Calculated properties

Crystal & Space group & Method & g(EF) [per eV per atom] \\
\hline
La2Pd4Sn3Ge & P-4m2 & DFT (r2SCAN) & 0.54 \\
Hf10Ga6C & P-31m & DFT (r2SCAN) & 0.63 \\
Ti4In5Al2 & P2/m & DFT (r2SCAN) & 0.43 \\
Sr3CaRh & C2/m & DFT (r2SCAN) & 0.58 \\
Y4AgGa12 & Im-3m & DFT (r2SCAN) & 0.34 \\
Ho2SbO2 & I4/mmm & DFT (r2SCAN) & 0.12 \\
Fe5Ga3 & Cmmm & DFT (r2SCAN) & 0.36 \\
CeIrAl4Si2 & P4/mmm & DFT (r2SCAN) & 0.31 \\
Sc2Ni3PtGa2 & P3m1 & DFT (r2SCAN) & 0.68 \\
Sc4PtGe3 & Pmm2 & DFT (r2SCAN) & 0.59 \\
Zr6Ga2B & P-62m & DFT (r2SCAN) & 1.18 \\
DyFe6Ga6 & Immm & DFT (r2SCAN) & 0.40 \\
ScZrZnGa & F-43m & DFT (r2SCAN) & 0.33 \\
Ti3Ni2Al & Pmc2_1 & DFT (r2SCAN) & 0.59 \\
La3NiGe2 & Pnma & DFT (r2SCAN) & 0.37 \\
La2CoCu3As4 & P-4m2 & DFT (r2SCAN) & 0.36 \\